{"formula": "SiH2Cl2 on the fluorinated α-Al2O3 (1-102) face with 8.2 on-top F and 8.2 bridging F per square nanometre", "case": "coverage 0.82 per nm², intact", "xc": "r2SCAN+rVV10", "remark": "the surface is metastable, as it has a lower form", "net Bader charge on the adsorbate [e]": 0.03, "vacuum level shift on adsorption [eV]": -0.07}
{"formula": "Ru(acac)2(CO)2 adsorbed on Ru(0001) precovered with 5.7 CO per nm²", "case": "1.59 nm² cell, acac: acetylacetonate", "xc": "rev-vdW-DF2", "net Bader charge on the adsorbate [e]": -0.48, "work function change on adsorption [eV]": -1.30, "highest harmonic wavenumber of the adsorbate [cm-1]": 3119}
{"formula": "Pt(MeCp)Me3 adsorbed on bare θ-TaN(0001), ending in Ta", "case": "coverage 1.12 per nm², intact", "xc": "r2SCAN+rVV10", "remark": "partly dissociated, with a bond stretched by over 18%; the surface is metastable, as it has a lower form; at best metastable, as a reacted form is lower in r2SCAN+rVV10", "net Bader charge on the adsorbate [e]": -2.90, "work function change on adsorption [eV]": -1.88}
{"formula": "SiMe3(NMe2) adsorbed on Ge(110), with one H on each top Ge atom", "case": "coverage 0.74 per nm², intact", "xc": "r2SCAN+rVV10", "net Bader charge on the adsorbate [e]": 0.00, "vacuum level shift on adsorption [eV]": -0.17}
{"formula": "SiMe3Cl adsorbed on AlN(0001), with three F for every four top Al atoms", "case": "coverage 1.00 per nm², intact", "xc": "r2SCAN+rVV10", "remark": "the slab has an unscreened polarization field; at best metastable, as a reacted form is lower in r2SCAN+rVV10; a bond of the surface opens", "net Bader charge on the adsorbate [e]": 0.05, "vacuum level shift on adsorption [eV]": -0.46}
{"formula": "cyclo[CCHCHCHCH] adsorbed on Si-terminated NiSi2(111) precovered with 7.8 O per nm²", "case": "1.15 nm² cell", "xc": "rev-vdW-DF2", "remark": "the surface itself rearranges; the layer rearranges into a lower form than its reference; an adsorbed state may be short-lived; the layer has a lower arrangement that the search missed; the search may have missed a lower arrangement of the layer; may include a further rebuilding of the surface", "net Bader charge on the adsorbate [e]": -1.55, "work function change on adsorption [eV]": -0.40, "highest harmonic wavenumber of the adsorbate [cm-1]": 3123}
{"formula": "WF6 adsorbed on bare Nb(110)", "case": "coverage 0.81 per nm², intact", "xc": "r2SCAN+rVV10", "remark": "partly dissociated, with a bond stretched by over 18%; at best metastable, as a reacted form is lower in r2SCAN+rVV10", "net Bader charge on the adsorbate [e]": -1.92, "work function change on adsorption [eV]": 0.58}
{"formula": "CH3CH(CH3)NCHCH adsorbed on Al-terminated NiAl(100)", "xc": "rev-vdW-DF2", "net Bader charge on the adsorbate [e]": -1.65, "work function change on adsorption (one adsorbate per 1.0 nm²) [eV]": -0.72, "highest harmonic wavenumber of the adsorbate [cm-1]": 3012}
{"formula": "AlHCp adsorbed on Al/Cu-terminated θ-CuAl2(101)", "xc": "rev-vdW-DF2", "remark": "some starts fell apart, so it may be short-lived", "net Bader charge on the adsorbate [e]": 0.07, "work function change on adsorption (one adsorbate per 1.41 nm²) [eV]": -0.50, "highest harmonic wavenumber of the adsorbate [cm-1]": 3154}
{"formula": "Ir(acac)3 adsorbed on Ir(211) precovered with 1.1 acac per nm²", "case": "1.82 nm² cell, acac: acetylacetonate", "xc": "rev-vdW-DF2", "net Bader charge on the adsorbate [e]": -0.07, "work function change on adsorption [eV]": -0.79, "highest harmonic wavenumber of the adsorbate [cm-1]": 3109}
{"formula": "adsorbed HfNBr3 on Hf/N-terminated HfN(100)", "xc": "rev-vdW-DF2", "net Bader charge on the adsorbate [e]": -1.42, "work function change on adsorption (one adsorbate per 1.03 nm²) [eV]": 1.19, "highest harmonic wavenumber of the adsorbate [cm-1]": 750}
{"formula": "NF3/GaN(0001) with OH and H2O on the top-layer Ga atoms in a 3:1 ratio", "case": "coverage 0.95 per nm², intact", "xc": "r2SCAN+rVV10", "remark": "the slab has an unscreened polarization field; the surface is metastable, as it has a lower form; at best metastable, as a reacted form is lower in r2SCAN+rVV10", "net Bader charge on the adsorbate [e]": -0.01, "vacuum level shift on adsorption [eV]": 0.03}
{"formula": "HfCp(NMe2)3 adsorbed on bare monoclinic HfO2(001)", "case": "coverage 0.95 per nm², intact", "xc": "r2SCAN+rVV10", "remark": "partly dissociated, with a bond stretched by over 18%; the surface is metastable, as it has a lower form; a bond of the surface opens", "net Bader charge on the adsorbate [e]": 0.15, "vacuum level shift on adsorption [eV]": -0.73}
{"formula": "SiH3 adsorbed on Si-terminated Mo3Si(110) precovered with 17.7 Mo per nm²", "case": "1.35 nm² cell", "xc": "rev-vdW-DF2", "remark": "an adsorbed state may be short-lived", "net Bader charge on the adsorbate [e]": -0.50, "work function change on adsorption [eV]": 0.15, "highest harmonic wavenumber of the adsorbate [cm-1]": 1717}
{"formula": "MoF6(ads) on clean Pd(111)", "case": "coverage 0.95 per nm², intact", "xc": "r2SCAN+rVV10", "net Bader charge on the adsorbate [e]": -0.55, "work function change on adsorption [eV]": 0.68}
{"formula": "Mo(110) with adsorbed SiBrCH3", "xc": "rev-vdW-DF2", "remark": "some starts fell apart, so it may be short-lived", "net Bader charge on the adsorbate [e]": -0.42, "work function change on adsorption (one adsorbate per 1.12 nm²) [eV]": 0.07, "highest harmonic wavenumber of the adsorbate [cm-1]": 3027}